| Crystal | Symmetry | System | Theory | Remark | Result |
|---|---|---|---|---|---|
| Mn2FeAs | F-43m | -0.5% uniaxial strain along [111] | PBEsol | - | density of states within about 0.2 eV of the Fermi level 0.778 states/eV per atom; mean Fermi velocity 1.673 10⁵ m/s; spin polarisation near the Fermi level 96.82 %; largest spin moment on one atom 2.621 μB; energy relative to the unstrained cell 0.304 meV/atom; uniaxial stress, positive in tension -1.662 GPa |
| MnNi6Cu | P4/mmm | - | PBEsol+DMFT | - | largest lasting moment of a d shell in the paramagnet 3.403 μB; largest instantaneous moment of a d shell 3.595 μB |
| TiMnFePt | Pmmm | +2.4% uniaxial strain along [001] | r2SCAN | doubtful | volume 14.2 Å³/atom |
| Ba2BiBr | R-3m | - | PBEsol | - | volume 41.2 Å³/atom |
| Pb3HfMn2O9 | P-3m1 | - | SevenNet-l3i5 (machine-learned potential) | - | volume 12.7 Å³/atom |
| Ba8Cu3Au3Zn2 | P1 | - | PET-OMat-S (machine-learned potential) | - | lowest optical phonon at the zone centre (negative if imaginary) 31.63 cm⁻¹ |
| Ba2ZnS3 | Pnma | ε_biax = +0.8% in the (001) plane | r2SCAN | - | hole mass (harmonic mean over directions) 0.801 m_e; energy relative to the unstrained cell 0.847 meV/atom; mean in-plane stress, positive in tension 0.633 GPa |
| B3Al5As3Sb5 | R3m | - | r2SCAN+D3(BJ)+SOC | doubtful: it includes the strain energy of another functional's geometry | energy of formation 0.05 eV/atom |
| Mo2GaC | P-6m2 | shear strain of +1.5% between the [1-100] and [11-20] directions | MS0 | doubtful: the average over energy may be far from the value at the Fermi level itself, and can even change the other way | density of states within about 0.2 eV of the Fermi level 0.538 states/eV per atom |
| Ti2MoRh | Pm-3m | - | r2SCAN | - | density of states within about 0.4 eV of the Fermi level 0.724 states/eV per atom; energy relative to the Fm-3m order -1.065 meV/atom |
| Ag2HfSO6 | Fm-3m | - | LAK | - | volume 10.7 Å³/atom |
| Sc5Zn4Al | P4/mmm | - | HSE06 | - | lowest optical phonon at the zone centre (negative if imaginary) 76.92 cm⁻¹ |